Simulation summary

compound, symmetry, theory, remark, net moment [μB per atom]
Cs₉Mn₅F₂₄, #139, r2SCAN+U, the magnetic order is undecided, 0.11
CsCoO₂, #62, r2SCAN+U, -, 0.00
TlAg₂AlS₄, #82, r2SCAN+rVV10, -, 0.00
CoPd3Sn4, Pm, r2SCAN, -, 0.00
LaSbO₄, #15, r2SCAN, -, 0.00
PbF₄, #141, r2SCAN+rVV10, -, 0.00
Na₃SbS₄, #121, HSE06, -, 0.00
CdGaAlS₄, #16, HSEsol, -, 0.00